First-principles data

orthorhombic yttrium indium oxide in Pnma, Ti(In), site fraction 1/8
functional: r²SCAN+D3(BJ)
net spin moment of the cell: 1 μB
largest spin moment on one atom: 0.712 μB

tetragonal PtAu2 in I4/mmm
functional: AM05
density of states within about 0.4 eV of the Fermi level: 0.505 states/eV per atom

monoclinic ZrW6B7 in C2/c, distant dopant pair
functional: r²SCAN+SOC
remark: doubtful: it includes the strain energy of another functional's geometry
interaction energy of the pair (negative for attraction): 0.017 eV

tetragonal ScFeAl2 in P4/mmm
functional: HSE06
net magnetic moment: 0.79 μB/atom

monoclinic ordered Hf0.5Zr0.5Se0.5Te1.5 in Cm, Sb(Te) (site 2 of 3), site fraction 1/18
functional: r²SCAN+D3(BJ)
substitution energy: 1.52 eV

Cd5Hg3Te8 in Cm
functional: r²SCAN
lattice constant a: 8.041 Å
lattice constant b: 4.643 Å
lattice constant c: 30.41 Å

orthorhombic V11Cr(010) surface in Cmmm, d_slab = 18.8 Å
functional: HSE06
density of states within about 0.2 eV of the Fermi level: 1.148 states/eV per atom

triclinic LaFeAl11 in P-1, neutral V(Al) (next to 8 Al and 1 Fe), supercell of 26 atoms
functional: r²SCAN
mean outward shift of the defect site's first shell of neighbours: -0.049 Å
largest shift of a host atom: 0.240 Å